Calculated properties

We ran RPBE//r²SCAN+rVV10 on the reaction BH3(g) → BH2* + H* (dissociative adsorption) at two bonded surface atoms (bare Si and bare Si) on otherwise H-terminated Si(110) (slab model with a 1.25 nm² lateral cell) (remark: r2SCAN+rVV10 missed its lab check on barriers; a higher saddle may lie on the way; the saddle covers only a later part of the step; the saddle covers only part of the step) and found that its reverse reaction barrier is 0.33 eV.